Simulation summary

vdW-DF-C09 run on AlB5P6 (Amm2), at 0.5 GPa finished: average DOS within approximately ±0.4 eV of the Fermi level = 0.069 states/eV per atom
DFT (r2SCAN) run on Al4Ti8CN3 (P2/m) (remark: doubtful: the average over energy may be far from the value at the Fermi level itself, and can even change the other way) finished: average DOS within approximately ±0.4 eV of the Fermi level = 0.427 states/eV per atom
DFT (r2SCAN) run on Ga2AsI (P3m1), with the lattice vectors of Ga2PI (remark: doubtful) finished: average DOS within approximately ±0.4 eV of the Fermi level = 0.207 states/eV per atom
DFT (PBE) run on Ga2Pd3Co5Ge2 (Pmm2), at 4.5 GPa finished: average DOS within approximately ±0.4 eV of the Fermi level = 0.961 states/eV per atom, near-E_F spin polarization = -39.77 %, largest local magnetic moment (spin contribution) = 1.072 μ_B
DFT (r2SCAN) run on VNb2TaO8 (Cmm2), -1.5% biaxial strain in the (001) plane, other dimensions held finished: average DOS within approximately ±0.4 eV of the Fermi level = 0.301 states/eV per atom, near-E_F spin polarization = 71.60 %, largest local magnetic moment (spin contribution) = 2.255 μ_B, strain-induced change in total energy = 8.788 meV/atom, mean in-plane stress σ_∥ (positive = tensile) = -7.980 GPa
WC run on RuTaS4 (P21/c), at 5 GPa finished: average DOS within approximately ±0.4 eV of the Fermi level = 0.481 states/eV per atom
r²SCAN+rVV10 run on CoTi5Sb2 (I4/mcm), biaxially strained by +3% in the (100) plane, cell otherwise fixed finished: average DOS within approximately ±0.4 eV of the Fermi level = 1.245 states/eV per atom
vdW-DF-cx run on Zn2SeTe (Pmmm) (remark: doubtful) finished: average DOS within approximately ±0.4 eV of the Fermi level = 0.340 states/eV per atom
BLYP run on Sn3NbS8 (R-3m) (remark: doubtful) finished: average DOS within approximately ±0.4 eV of the Fermi level = 0.352 states/eV per atom
DFT (PBEsol) run on ZrSi5Ge6 (Pmm2) finished: average DOS within approximately ±0.4 eV of the Fermi level = 0.178 states/eV per atom
DFT (PBEsol) run on hcp Ni (P63/mmc), no spin (remark: doubtful: the average over energy may be far from the value at the Fermi level itself, and can even change the other way) finished: average DOS within approximately ±0.4 eV of the Fermi level = 2.231 states/eV per atom
DFT (PBEsol) run on Zr2Al3C4 (P63/mmc), +4.5% shear strain between [0001] and [11-20] finished: average DOS within approximately ±0.4 eV of the Fermi level = 0.113 states/eV per atom, strain-induced change in total energy = 12.83 meV/atom, shear component of the stress tensor = 7.712 GPa